## K3CeF8 (Pm-3m)
DFT-r2SCAN results
colour coordinate b*: 1

## triclinic Hf3ZrO8 (P-1), point defect F_O, 2i site at (0.43, 0.35, 0.83), under the growth conditions most favorable for the defect
r²SCAN with HSE06 band edges results
remark: further charges may be stable
charge-state 0 formation energy (EF at the VB maximum): 0.75 eV

## tetragonal Ba2AuZn7 (P-4m2)
DFT-r2SCAN results
magnitude of the Au quadrupole coupling constant: 230 MHz
highest zero-field quadrupole resonance frequency of the Au nuclei: 115 MHz

## MnAu3Zn5 (P63/mcm), 197Au Mössbauer spectrum
DFT-r2SCAN results
quadrupole splitting ΔEQ of Au: -1.54 mm/s

## monoclinic In16Sn12Bi (Cm)
DFT-r2SCAN results
E above hull: 99 meV atom⁻¹

## triclinic C15H9ClO2 (P-1)
r²SCAN+rVV10 shifted to the HSE06 gap results
νd: 7.9

## monoclinic Zn2NiV3O8 (C2)
r²SCAN+U shifted to the HSE06 gap results
α_direct at λ = 589 nm: 11 per μm

## Sc5Au (C2/m), 197Au Mössbauer spectrum
DFT-r2SCAN results
quadrupole splitting ΔEQ of Au: -1.58 mm/s
principal EFG component Vzz at the Au site: -13.8 ×10²¹ V/m²
η of the EFG at Au: 0.69

## AuIr(SO4)2 (C2/m), 197Au Mössbauer spectrum
DFT-r2SCAN results
quadrupole splitting ΔEQ of Au: -2.26 mm/s
principal EFG component Vzz at the Au site: -20.9 ×10²¹ V/m²
η of the EFG at Au: 0.35

## orthorhombic Cs5PbS4 (Pmmn)
r²SCAN+rVV10 results
sulfur 3p band centre (filled states only, valence band top at zero): -1.78 eV

## trigonal ScTiSbO6 (P-31c), point defect Nb_Ti
r²SCAN with HSE06 band edges results
(+/0) thermodynamic transition level below the conduction band edge: 0.62 eV

## monoclinic RbOsOCl4 (C2/m)
r²SCAN+rVV10 results
principal EFG component Vzz at the Os site: -37.8 ×10²¹ V/m²
η of the EFG at Os: 0.22

## triclinic AuTe2S (P-1)
r²SCAN+rVV10 results
principal EFG component Vzz at the Au site: -24.2 ×10²¹ V/m²
η of the EFG at Au: 0.65
magnitude of the Au quadrupole coupling constant: 320 MHz
highest zero-field quadrupole resonance frequency of the Au nuclei: 171 MHz

## YAg(110) on a cubic C(110) substrate
r²SCAN+rVV10 results
remark: this method failed a lab check: work of separation
ideal work of separation: 3.34 J/m2

## CuAlSe2(110)/Si(110) stack
r²SCAN+rVV10 results
remark: not checked against measurements
valence band step from Si to CuAlSe2: -0.33 eV
conduction band step from Si to CuAlSe2: 0.45 eV

## La6OsCl11 (C2/m)
DFT-HSE06 results
calculated band-gap energy: 0.61 eV